DFT results

transition-state theory on HSE06-D3(BJ)//r2SCAN+rVV10 (no better than guessing on published processes) gives the initial uptake of Si2H6 with no inhibitor on Si0.5Ge0.5(100)-(2×1), with one Cl on each dimer atom versus amorphous SiO2 with 4.1 OH per nm² (precursor at 10 Pa) (remark: r2SCAN+rVV10 missed its lab check on sticking probabilities; first steps on ideal surfaces, not a film's selectivity; one patch of a glass that a learned potential made; the limits are for a further step that takes 1 s or no time; the slab has a lower form; this approach missed its lab check on selectivity; uptake on Cl-terminated SiGe may be too low) a lower limit of log10 of the uptake rate on Cl-terminated SiGe over that on SiO2 (400 °C) of -3.7, a lower limit of log10 of the uptake rate on Cl-terminated SiGe over that on SiO2 (500 °C) of -3.1, a lower limit of log10 of the uptake rate on Cl-terminated SiGe over that on SiO2 (600 °C) of -2.6, a upper limit of log10 of the uptake rate on Cl-terminated SiGe over that on SiO2 (400 °C) of -0.5, a upper limit of log10 of the uptake rate on Cl-terminated SiGe over that on SiO2 (500 °C) of -0.3 and a upper limit of log10 of the uptake rate on Cl-terminated SiGe over that on SiO2 (600 °C) of -0.2.